## Bi2 La4 O3 [P42/nnm], (100) surface plane
r²SCAN+rVV10 results
E_surf: 0.9 J/m2